Within HSE06, Ga<sub>7</sub>N<sub>2</sub>P<sub>5</sub> (I-4m2, No. 119) (uniaxial [001] strain of +2.25%) is found to have a computed smallest direct gap of 1.085 eV.
Within PBEsol+DMFT, Zr3TiC2Pb2 (P3m1) is found to have a largest lasting moment of a d shell in the paramagnet of 0.111 μB, a largest instantaneous moment of a d shell of 1.569 μB and a mass enhancement of the quasiparticles of 1.042.
AuSi6F5 (Cmcm) was studied in rev-vdW-DF2, where its energy of formation equals -0.98 eV/atom.
CdPd<sub>7</sub> (Fm-3m, No. 225) (biaxially strained by +1.2% in the (110) plane) was studied in LDA, where its density of states within about 0.2 eV of the Fermi level equals 1.497 states/eV per atom.
AlZnTi (P6<sub>3</sub>/mmc, No. 194) (uniaxial [1-100] strain of +1%) was studied in MACE-MPA-0 (machine-learned potential), where its volume equals 15.4 Å³/atom.
Pb<sub>2</sub>TlF<sub>5</sub> (I4/mmm, No. 139) (at the lattice parameters of CsPb<sub>2</sub>F<sub>5</sub>) was studied in r²SCAN+rVV10, where its elastic constant C33 equals 29.14 GPa, its elastic constant C44 equals 9.17 GPa and its Poisson's ratio (Hill average) equals 0.271.
Within r2SCAN, Ru6Al4SiGe (C2/m) (-1% uniaxial strain along [100]) is found to have a lattice constant a of 8.324 Å, a lattice constant b of 5.957 Å, a lattice constant c of 6.642 Å, a density of 8.655 g/cm³, a mean distance to the nearest neighbour of 2.536 Å and a shortest distance from Si to its first shell of neighbours of 2.515 Å.
Within PBEsol, PbSnO<sub>3</sub> (lead metastannate) (R-3, No. 148) is found to have a bulk modulus of 40 GPa.
Within HSE06, RbTlAg2Te2 (P-3m1) (P-3m1 order with 62% unlike pairs) is found to have a volume of 33.1 Å³/atom.
ScPb<sub>2</sub>O<sub>3</sub>F (P4/nmm, No. 129) was studied in LDA (remark: doubtful: it includes the strain energy of another functional's geometry), where its energy of formation equals -2.41 eV/atom.
Within MACE-MPA-0 (machine-learned potential), Cu<sub>3</sub>SnO<sub>4</sub> (Amm2, No. 38) is found to have a volume of 13.1 Å³/atom.
Within r2SCAN, W<sub>2</sub>Nb (Fd-3m, No. 227) is found to have a volume of 17.5 Å³/atom.
GaMnInBr<sub>6</sub> (P312, No. 149) was studied in MS2, where its hole mass (harmonic mean over directions) equals 0.631 m_e and its largest spin moment on one atom equals 4.365 μB.
L12 Cu<sub>3</sub>Pt (uniaxial [110] strain of -1.5%) was studied in r2SCAN, where its volume equals 12.4 Å³/atom.
AuTiF<sub>6</sub> (Fm-3m, No. 225) was studied in PET-MAD-S 1.6 (machine-learned potential), where its volume equals 17.5 Å³/atom.
In<sub>2</sub>Ni<sub>3</sub>Te<sub>2</sub> (C2/m, No. 12) was studied in MS-B86bl, where its density of states within about 0.2 eV of the Fermi level equals 0.460 states/eV per atom.